Simulation summary

Q: What does DFT (r2SCAN) give for FeCo2 [P-3m1, No. 164]?
A: The formation energy per atom is -0.10 eV per atom.